According to PBEsol on HSE06 geometries, La on Hf's site in monoclinic HfO2 in P21/c (charge 0, spin 1/2, about C1 symmetry) has a combined contribution of all hafnium atoms to the net spin magnetisation of -0.02 electrons, a combined contribution of all lanthanum atoms to the net spin magnetisation of 0.03 electrons and a combined contribution of all oxygen atoms to the net spin magnetisation of 0.99 electrons. According to LAK + Boltzmann transport with a constant mean free path, buckhornite (AuBiPb2Te2S3) (r2SCAN structure, axes a < c < b) (remark: the same calculation in r2SCAN missed its lab check; without dispersion, so weakly bound layers or chains may lie too far apart; so anisotropic that a polycrystal's value can lie far from the mean; numerically unsure, as it hardly conducts in one direction) has an ordinary low-field Hall coefficient R_H for B ∥ a at 295 K (negative for electrons) of -1.52 ×10⁻¹⁰ m³/C, an ordinary Hall coefficient R_0 at 295 K in a weak field parallel to b (negative for electron-like carriers) of 12.7 ×10⁻¹⁰ m³/C, a low-field ordinary Hall coeff. (295 K, B ∥ c, n-type negative) of -23.9 ×10⁻¹⁰ m³/C and an orientationally averaged weak-field ordinary Hall coefficient at 295 K of -4.24 ×10⁻¹⁰ m³/C. At the r²SCAN level, an O atom (bonded to 4 In; 3.04 Å from the defect) at an O vacancy holding two H (charge +2; as one H on metal and a hydroxyl; the missing O was bonded to 3 In; nearest metals In at 2.1 Å, In at 2.1 Å, In at 2.3 Å, In at 3.4 Å and In at 3.6 Å) in amorphous InZnO_x (In/Zn = 5/1) (remark: such values missed their lab check; a learned potential made the glass; includes a lasting rearrangement of the glass) shows a ¹⁷O quadrupolar coupling constant C_Q of -1.39 MHz and an electric field gradient asymmetry parameter of 0.31. According to r²SCAN, an In atom (with a share of the trapped electrons; neighbours O at 2.12, 2.13 and 2.13 Å; nearest metal Zn at 2.58 Å; 3.79 Å from the defect) at an O vacancy holding one H (charge -1; as H on metal; the missing O was bonded to 1 Ga and 2 Zn; nearest metals Zn at 1.8 Å, Zn at 2.5 Å, Ga at 2.7 Å, Zn at 3.4 Å and Ga at 3.8 Å) in low-density amorphous InGaZnO4 (5.53 g/cm³) (remark: not checked against measurements; a learned potential made the glass; metals trap two of the electrons, and in HSE06 such forms are almost never as stable as charge +1; without the cell's charged background, about 0.2 eV higher per unit of positive charge; with the core hole its sign may differ) has an initial-state chemical shift of the In 1s binding energy from its mean in the defect-free film of -0.08 eV and an In 1s BE shift (initial state only, same atom, defective minus pristine) of 0.06 eV. At the RPBE//rev-vdW-DF2 level, the reaction Mo((CH3)3CN)2(N(CH3)2)* → Mo((CH3)3CN)2* + N(CH3)2* on Mo(110) (remark: this method puts whole depositions too far uphill; a ligand is bound by another atom than usual) shows an energy change of the surface reaction, each species adsorbed on its own of -0.91 eV. According to scalar-relativistic r²SCAN, a neutral Na atom interacting with a neutral Ga atom in vacuum (lowest electronic state found) has an energy gap between the two lowest electronic configurations found at 2.6 Å of 0.24 eV. At the r²SCAN-D4//ωB97X-D3(BJ) level, the gas-phase dissociative electron attachment e⁻ + GeFI3 → GeI3 + F⁻ (remark: not checked against measurements) shows a thermochemical onset at 0 K of 1.39 eV. At the r²SCAN+rVV10 level, BuSH adsorbed on bare Ir(111) (coverage 0.98 per nm², intact) (remark: this method missed its lab check) shows an adsorption energy (negative if bound) of -1.95 eV. At the HSE06 on r²SCAN geometries level, an O atom (bonded to 1 In, 1 Ga and 1 Zn at 1.82 to 2.17 Å) in a-In–Ga–Zn–O with cation ratio In:Ga:Zn = 1:1:2 (defect-free, quenched sample 1) (remark: such values missed their lab check; a learned potential made the glass) shows a ¹⁷O quadrupolar coupling constant C_Q of 5.67 MHz. According to RPBE//rev-vdW-DF2, the reaction 1/2 IrAl(s) + Al(C2H5)3(g) → 1/2 IrAl3(s) + 9/4 C(s) + 15/4 CH4(g) (remark: this method missed its lab check, putting depositions too far uphill) has an electronic energy of reaction of -2.46 eV, a Gibbs free energy of reaction at 200 °C and 1 bar partial pressure of each gas of -3.97 eV, a Gibbs free energy of reaction at 300 °C and 1 bar partial pressure of each gas of -4.25 eV and a Gibbs free energy of reaction at 400 °C and 1 bar partial pressure of each gas of -4.52 eV. According to r²SCAN-D4//ωB97X-D3(BJ), an intermediate of the gas-phase silylation Ir(acac)(CO)2 + SiH4 → Ir(SiH3)(CO)2 + Hacac (singlet, whose only reacting bonds are the old Ir-O and the new Ir-Si; Hacac: acetylacetone (enol), acac: acetylacetonate) (remark: not checked against measurements) has a H − H(separated reactants) at 298 K of -29.2 kJ mol⁻¹. At the r²SCAN-D4//ωB97X-D3(BJ) level, the gas-phase ion-pair dissociation e⁻ + TiFCl3 → TiFCl2⁺ + Cl⁻ + e⁻ (remark: not checked against measurements) shows a thermochemical onset at 0 K of 9.44 eV. According to ωB97M-V//ωB97X-D3(BJ), the gas-phase dissociative ionization e⁻ + RuF2 → RuF⁺ + F + 2 e⁻ (remark: not checked against measurements) has a thermochemical onset at 0 K of 13.35 eV. At the HSE06 on r²SCAN geometries level, an In atom (neighbours O at 2.04, 2.09, 2.10, 2.14 and 2.56 Å; nearest metal In at 3.30 Å; 5.32 Å from the defect) at an O vacancy (charge +1; the missing O was bonded to 2 In and 2 Zn; nearest metals In at 1.9 Å, Zn at 2.1 Å, In at 2.4 Å, Zn at 2.5 Å and Zn at 3.5 Å) in amorphous In-Ga-Zn oxide (In:Ga:Zn = 2:1:3) (remark: not checked against measurements; a learned potential made the glass; this method's Ga and In couplings were 30 to 70% too small in two measured radicals; the isotropic part lacks core polarization; this form is never the stable one in HSE06) shows an isotropic ¹¹⁵In HFCC of 40.3 MHz, a smallest-magnitude eigenvalue of the In-115 hyperfine matrix of 36.4 MHz, a principal ¹¹⁵In hyperfine coupling constant of intermediate magnitude of 36.8 MHz and a largest-magnitude principal value of the ¹¹⁵In hyperfine tensor of 47.6 MHz. At the DD-r²SCAN level, a single vacancy (VC) in cubic diamond (C) (net spin 0 μB at charge 0 and 1 μB at charge -1, in a metastable form at charge -1) (remark: the spin is unsure; may be a broken-symmetry spin state) shows a (0/-1) level relative to the valence band maximum of 2.75 eV and a (0/-1) level's depth below the conduction band minimum of 2.84 eV. At the dielectric-dependent range-separated hybrid r²SCAN level, Os on Mo's site in free-standing monolayer 2H-MoS2 (remark: such values missed their lab check) shows a (+2/+1) level relative to the valence band maximum of 0.51 eV, a (+2/+1) level's depth below the conduction band minimum of 2.25 eV, a (+2/+1) transition level referenced to vacuum of -6.15 eV, a (+1/0) level relative to the valence band maximum of 1.35 eV, a (+1/0) level's depth below the conduction band minimum of 1.40 eV and a (+1/0) transition level referenced to vacuum of -5.31 eV.